Simulation summary

- W (space group Im3̄m), free-standing (110) slab, 0.22 nm thick,, 1-atomic-layer slab: PBEsol + non-self-consistent spin-orbit coupling on rescaled r²SCAN geometries DOS at E_F 1.77 states/(eV atom)
- Ta2N (space group P-3m1), randomly placed Cl atoms on N sites, 12.1 per 100 lattice sites, or 36% of the N sites: DFT (PBEsol) (remark: the lattice partly rebuilt itself on relaxing; a cell changed shape, which a film might not allow; not fully relaxed) DOS at E_F 0.51 states/(eV atom)
- Au (space group Fm3̄m), free-standing (110) slab, 1.75 nm thick,, 12 monolayers: PBEsol on rescaled r²SCAN geometries DOS at E_F 0.311 states/(eV atom)
- WC (space group P-6m2), randomly placed B atoms on C sites, 11.8 per 100 lattice sites, or 24% of the C sites: LDA on PBEsol geometries DOS at E_F 0.29 states/(eV atom)
- Si₂W (space group I4/mmm), randomly distributed substitutional Si on W sites, W-site fraction 37%, overall site fraction 12.2/100: DFT (PBEsol) (remark: the lattice partly rebuilt itself on relaxing) DOS at E_F 0.30 states/(eV atom)
- AlCo (space group Pm3̄m), unsupported Ø 0.55 nm nanowire with [100] axial orientation, made, wire stoichiometry Al₃Co₃, 6 atoms in the 1D unit cell: DFT (PBEsol) (remark: its moments gain little, and may vanish with more k-points) DOS at E_F 0.779 states/(eV atom)
- non-crystalline Rh₃₅Si₆₅, quenched from the melt: r²SCAN on PBEsol geometries (remark: a learned potential made the glass) DOS at E_F 0.29 states/(eV atom)
- TiAl (space group P4/mmm), randomly placed Ti vacancies, 11.8 per 100 lattice sites, or 24% of the Ti sites: r²SCAN on PBEsol geometries (remark: the lattice partly rebuilt itself on relaxing; a cell changed shape, which a film might not allow; not fully relaxed) DOS at E_F 0.69 states/(eV atom)